Simulation summary

When Mg7Nb18O36 in Pm is calculated with r2SCAN, the formation energy from the elements is -2.70 eV atom⁻¹.

When LiPr2SbO6 in P21/c is calculated with r2SCAN, the formation energy from the elements is -2.80 eV atom⁻¹.

We ran r²SCAN+U on FeAl(AsO4)2 in C2 and found that its formation energy from the elements is -1.88 eV atom⁻¹.

We ran r2SCAN on Hf4As8O27 in P1 and found that its formation energy from the elements is -2.03 eV atom⁻¹.

When CaAgBi2 in P4/nmm is calculated with r²SCAN+rVV10, the formation energy from the elements is -0.44 eV atom⁻¹.

We ran r²SCAN+rVV10 on Y6Mg3O2N2Se6F2 in P-1 and found that its formation energy from the elements is -2.48 eV atom⁻¹.

When Y3Zr2Sn2Ge in Cmcm is calculated with r2SCAN, the formation energy from the elements is -0.79 eV atom⁻¹.

We ran r²SCAN+rVV10 on Zn3GeTe5 in P1 and found that its formation energy from the elements is -0.34 eV atom⁻¹.

When Fe9Ni16Hg4Bi in P4/mmm is calculated with r2SCAN, the formation energy from the elements is 0.16 eV atom⁻¹.

We ran r2SCAN on TiCo2Be in Fm-3m and found that its formation energy from the elements is -0.35 eV atom⁻¹.

We ran r2SCAN on LuB3C3 in P-62m and found that its formation energy from the elements is -0.35 eV atom⁻¹.

We ran rev-vdW-DF2 on (C2F4)5(C2IF3) in P1 and found that its formation energy from the elements is -1.11 eV atom⁻¹.

When Ba2Sc2SnSb in P4/nmm is calculated with r²SCAN+rVV10, the formation energy from the elements is -0.85 eV atom⁻¹.

When Ce8Pt2ZrO20 in C2/m is calculated with r²SCAN+U, the formation energy from the elements is -3.32 eV atom⁻¹.

We ran r²SCAN+rVV10 on gallium sesquioxide (Ga2O3) in P-3m1 and found that its formation energy from the elements is -1.97 eV atom⁻¹. As measured, Ga2O3 (β, monoclinic, C2/m) has a formation enthalpy of -2.2576 eV/atom.

When Rb2Ca7 in P-3m1 is calculated with r²SCAN+rVV10, the formation energy from the elements is 0.07 eV atom⁻¹.